Calculated properties

TaCoSi (tantalum cobalt silicide) [Pnma], Hf dopant on a Ta site (Hf_Ta), 1 out of 8
functional: DFT-r2SCAN
substitution energy: -0.3 eV

Nb1 Rh1 Se2 Te2 [Pm], Sb dopant on a Se site (Sb_Se) (next to 2 Nb and 1 Rh), 1 out of 8
functional: DFT-r2SCAN
remark: doubtful: it includes the strain energy of another functional's geometry
substitution energy: 1.4 eV

B20 PtAl [P213], Ru dopant on a Pt site (Ru_Pt), 1 out of 16
functional: DFT-r2SCAN
substitution energy: 1.4 eV

ordered In0.375Ga0.625Sb [P3m1], Cd dopant on a Ga site (Cd_Ga) (site 1 of 5), 1 out of 15
functional: DFT-r2SCAN
substitution energy: 0.3 eV